formula & symmetry & system & theory & mean radial shift ⟨Δr⟩ of the defect's first neighbours (negative if inward) [Å] & largest atomic shift in the host crystal [Å] \\
\hline
TiHf2CN2 & #156 & neutral vacant hafnium site (next to 6 N), 24 atoms per supercell & DFT-PBE & 0.105 & 0.112 \\
Cd3SSe2 & Cm & neutral Cd vacancy (site 6 of 6), 36-atom cell & DFT-r2SCAN & -0.088 & 0.197 \\
Al6P5N & P31m & neutral P vacancy (site 2 of 2), 36-atom cell & DFT-r2SCAN & -0.143 & 0.530 \\
GaInAg2S4 & #82 & neutral vacant silver site (site 2 of 2), 32 atoms per supercell & DFT-PBE & -0.120 & 0.132 \\
InTaScC & #187 & neutral vacant indium site (next to 6 In and 6 Ta), 32 atoms per supercell & DFT-PBE & -0.014 & 0.094 \\
ordered Hf0.25Zr0.75C & #123 & neutral vacant carbon site (next to 6 Zr), 32 atoms per supercell & DFT-PBEsol & 0.068 & 0.077 \\
MoWTa & #107 & neutral molybdenum-on-tantalum antisite defect, 27 atoms per supercell & DFT-r2SCAN & -0.020 & 0.021 \\
NiFeMn & #107 & neutral nickel-on-manganese antisite defect, 54 atoms per supercell & DFT-PBE & -0.011 & 0.053 \\